{"formula": "theta-alumina", "case": "H_i center, net spin 1 μB at charge 0 and 0 μB at charge -1", "xc": "r²SCAN + one-dimensional multiphonon theory with HSE06 coupling", "remark": "one charge is never the lowest (negative U); from an extrapolated curve; near or past the s-wave limit, so it only shows fast capture; such values missed their lab check badly, and real capture can be far faster", "direct multiphonon capture cross-section at 300 K (hole capture at charge -1) [cm²]": 3.5e-13}
{"formula": "beta-gallium oxide", "sg": "C2/m, no. 12", "case": "V_O–Al_Ga, on the Ga site with 6 O neighbours at a mean 2.00 Å and the O site with 3 Ga neighbours at a mean 1.87 Å, net spin 1 μB at charge +1 and 0 μB at charge 0, in a metastable form at charge +1", "xc": "HISS + one-dimensional multiphonon theory with HSE06 coupling", "remark": "one charge is never the lowest (negative U); the pair isn't bound at some charges; from an extrapolated curve; such values missed their lab check badly, and real capture can be far faster", "direct multiphonon capture cross-section at 300 K (electron capture at charge +1) [cm²]": 5.5e-15}
{"formula": "ordered Hf0.5Zr0.5O2", "sg": "Pc, no. 7", "case": "N_i center, net spin 1 μB at charge -2 and 0 μB at charge -3", "xc": "HSE06 + one-dimensional multiphonon theory", "remark": "one charge is never the lowest (negative U); the same atoms are lower as another defect; such values missed their lab check badly, and real capture can be far faster", "direct multiphonon capture cross-section at 300 K (electron capture at charge -2) [cm²]": 1.1e-21, "direct multiphonon capture cross-section at 150 K (electron capture at charge -2) [cm²]": 1.8e-23, "direct multiphonon capture cross-section at 450 K (electron capture at charge -2) [cm²]": 1.3e-20, "direct multiphonon capture coefficient at 300 K (electron capture at charge -2) [cm³/s]": 1e-14, "activation energy of the capture cross-section near 300 K (electron capture at charge -2) [eV]": 0.16}